In$_{0.1875}$Al$_{0.25}$Ga$_{0.5625}$N/Al$_{0.5}$Ga$_{0.5}$N heterostructure (substrate: GaN(0001)) by HSE06 + SOC (remark: this method failed a lab check: barrier for holes) -> hole barrier from the first layer into the second 0.278 eV
K(110) [Im$\bar{3}$m]/Bi$_2$Se$_3$O$_{10}$(100) [C2/c] interface by r²SCAN+rVV10 with HSE06 band edges (remark: this method failed a lab check: a barrier's change between two metals on one substrate) -> electron barrier 0.529 eV, hole barrier 4.16 eV